{"formula": "Sr2Ca3Mg3", "sg": "Immm", "xc": "DFT (r2SCAN)", "strontium site moment [μB]": 0.07}
{"formula": "Li2AmSiO4", "sg": "I-42m", "xc": "DFT (r2SCAN)", "americium site moment [μB]": 6.22}